When Cs$_{3}$AgAuCl$_{2}$Br$_{3}$ [I4mm] is calculated with HSE06 hybrid DFT (remark: doubtful: the cell and its end members may not have kept one structure), the ΔH$_{mix}$ relative to Cs$_{3}$Ag$_{2}$Cl$_{2}$Br$_{3}$ (I4/mmm) and Cs$_{3}$Au$_{2}$Cl$_{2}$Br$_{3}$ (I4/mmm) is 0.924 meV per atom.